First-principles data

Q: What does r²SCAN give for MgSiSb2 (R3m)?
A: The DOS within ~0.2 eV of EF is 0.274 states/eV per atom and the mean Fermi speed is 3.467 10⁵ m/s.

Task: estimate the rev-vdW-DF2 result for PtSbS3 (C2/m).
Answer: DOS within ~0.2 eV of EF 0.314 states/eV per atom

Q: What does optB88-vdW give for InNb₂C MAX phase?
A: The DOS within ~0.2 eV of EF is 0.447 states/eV per atom.

Q: What does GGA-PBEsol give for Mo₃TaC₄ (Cmmm) (in the unit cell of TaNb₃C₄)?
A: The DOS within ~0.2 eV of EF is 0.600 states/eV per atom.

Q: What does vdW-DF-cx give for Mo₂NbMg (P2/m)?
A: The DOS within ~0.2 eV of EF is 0.735 states/eV per atom and the mean Fermi speed is 4.029 10⁵ m/s.

Task: estimate the GGA-PBE result for Gd2CuO4 (I4/mmm) (+3% biaxial strain in the (001) plane, other dimensions held) (remark: doubtful).
Answer: DOS within ~0.2 eV of EF 0.136 states/eV per atom and spin polarization P close to the Fermi level 17.23 %

Task: estimate the GGA-PBEsol result for GaAlAsP3 (P3m1).
Answer: DOS within ~0.2 eV of EF 0.174 states/eV per atom, Hill shear modulus 30.30 GPa, Young's modulus E in the Hill approximation 79.12 GPa, single-crystal elastic constant C11 124.5 GPa, single-crystal elastic constant C12 76.01 GPa and single-crystal elastic constant C13 28.03 GPa

Q: What does GGA-PBE give for BAlNSb (Pmm2)?
A: The DOS within ~0.2 eV of EF is 0.276 states/eV per atom and the mean Fermi speed is 6.719 10⁵ m/s.

Task: estimate the r²SCAN result for Pt₃Ru₅ (P-6m2) (+2.4% biaxial strain in (0001), no Poisson relaxation).
Answer: DOS within ~0.2 eV of EF 1.160 states/eV per atom, energy relative to the unstrained structure 33.81 meV atom⁻¹ and mean in-plane normal stress in the tension-positive convention 14.89 GPa

Q: What does MS2 give for L10 NiFe (P4/mmm)?
A: The DOS within ~0.2 eV of EF is 0.626 states/eV per atom, the mean Fermi speed is 5.100 10⁵ m/s, the spin polarization P close to the Fermi level is -52.35 % and the largest single-site spin moment (m_max) is 2.805 μB.
As measured, Fe0.5Ni0.5 (alloy, Fm-3m) has an ordered moment of 2.6 μB (for Fe, neutron diffraction and magnetometry).

Task: estimate the r²SCAN result for GaInNSb (P3m1).
Answer: DOS within ~0.2 eV of EF 0.164 states/eV per atom

Q: What does GGA-PBEsol give for AuAg7InPb (Pm)?
A: The DOS within ~0.2 eV of EF is 0.302 states/eV per atom.

Q: What does GGA-PBEsol give for B2 AuLi (strained +4.5% in shear between [001] and [110])?
A: The DOS within ~0.2 eV of EF is 0.252 states/eV per atom, the energy relative to the unstrained structure is 4.890 meV atom⁻¹ and the τ_shear is 2.244 GPa.

Q: What does RPBE give for IrMo (P-6m2)?
A: The DOS within ~0.2 eV of EF is 0.810 states/eV per atom, the mean Fermi speed is 5.537 10⁵ m/s and the structural energy difference relative to the P-3m1 form is -296.5 meV atom⁻¹.

Q: What does GGA-PBEsol give for Ce2TeS (P4/mmm) (+1% biaxial strain in the (100) plane) (remark: doubtful)?
A: The DOS within ~0.2 eV of EF is 3.324 states/eV per atom and the spin polarization P close to the Fermi level is 65.04 %.

Q: What does r²SCAN give for Ni₂PdPtGe₄ (Pm) (+2% (001) biaxial strain) (remark: doubtful: the average over energy may be far from the value at the Fermi level itself, and can even change the other way)?
A: The DOS within ~0.2 eV of EF is 0.274 states/eV per atom.